Q: What does r2SCAN+rVV10 give for Na2TlAg3Cl6 (space group C2/m)?
A: The shortest Ag–Cl distance is 2.65 angstrom, the shortest Na–Cl distance is 2.76 angstrom and the shortest Tl–Cl distance is 3.04 angstrom.

Task: estimate the r2SCAN result for Sr<sub>4</sub>Au<sub>9</sub>Al<sub>13</sub> (space group P-6m2, #187).
Answer: shortest Au–Al distance 2.56 angstrom and shortest Sr–Au distance 3.25 angstrom

Q: What does r2SCAN+U give for Ca<sub>2</sub>MnNbO<sub>6</sub> (space group P2<sub>1</sub>/m, #11)?
A: The shortest Mn–O distance is 1.95 angstrom, the shortest Nb–O distance is 1.95 angstrom and the shortest Ca–O distance is 2.33 angstrom.

Task: estimate the r2SCAN result for Bi<sub>2</sub>MnPtO<sub>8</sub> (space group Cmmm, #65).
Answer: shortest Mn–O distance 1.90 angstrom, shortest Pt–O distance 1.97 angstrom and shortest Bi–O distance 2.16 angstrom

Task: estimate the r2SCAN result for Ca2Pt4CuSb3 (space group P-4m2).
Answer: shortest Pt–Sb distance 2.55 angstrom, shortest Pt–Cu distance 2.59 angstrom and shortest Ca–Cu distance 3.42 angstrom

Q: What does r2SCAN give for CuCoTe<sub>6</sub> (space group R-3, #148)?
A: The shortest Co–Te distance is 2.54 angstrom and the shortest Cu–Te distance is 2.72 angstrom.

Q: What does r2SCAN give for NaBa<sub>4</sub>Ru<sub>3</sub>O<sub>12</sub> (space group P6<sub>3</sub>mc, #186)?
A: The shortest Ru–O distance is 1.86 angstrom, the shortest Na–O distance is 2.24 angstrom and the shortest Ba–O distance is 2.86 angstrom.

Q: What does r2SCAN+rVV10 give for RbAgSe (space group P63/mmc)?
A: The shortest Ag–Se distance is 2.62 angstrom and the shortest Rb–Ag distance is 3.57 angstrom.

Task: estimate the r2SCAN result for RbHB2P2O9 (space group P21/c).
Answer: shortest H–O distance 1.06 angstrom, shortest B–O distance 1.41 angstrom, shortest P–O distance 1.49 angstrom and shortest Rb–O distance 3.02 angstrom

Task: estimate the r2SCAN+U result for Li<sub>12</sub>Mo<sub>5</sub>O<sub>17</sub> (space group P-1, #2).
Answer: shortest Mo–O distance 1.80 angstrom and shortest Li–O distance 1.92 angstrom

Task: estimate the r2SCAN result for AgAm<sub>5</sub>S<sub>8</sub> (space group I-4, #82).
Answer: shortest Ag–S distance 2.77 angstrom and shortest Am–S distance 2.79 angstrom

Q: What does r2SCAN+rVV10 give for ScTe<sub>4</sub> (space group P4/mcc, #124)?
A: The distance between nearest tellurium atoms is 2.86 angstrom and the shortest Sc–Te distance is 3.03 angstrom.

Task: estimate the r2SCAN+rVV10 result for RbLiSrI<sub>4</sub> (space group P2<sub>1</sub>/m, #11).
Answer: shortest Li–I distance 2.67 angstrom, shortest Sr–I distance 3.26 angstrom and shortest Rb–I distance 3.52 angstrom

Q: What does r2SCAN give for SnP2 (space group Cmmm)?
A: The distance between nearest phosphorus atoms is 2.15 angstrom and the shortest Sn–P distance is 2.84 angstrom.

Q: What does r2SCAN+rVV10 give for MgIn6Br8 (space group R-3)?
A: The shortest Mg–Br distance is 2.67 angstrom and the shortest In–Br distance is 3.02 angstrom.

Q: What does r2SCAN give for Ni<sub>2</sub>PtSn<sub>6</sub> (space group P-31m, #162)?
A: The shortest Ni–Sn distance is 2.55 angstrom and the shortest Pt–Sn distance is 2.69 angstrom.